DFT results

ZnGa2SiAs2P2 [Fmm2] | r2SCAN+D4 | energy of mixing from ZnGa2SiAs4 and ZnGa2SiP4 in the I-42m structure: 7.999 meV/atom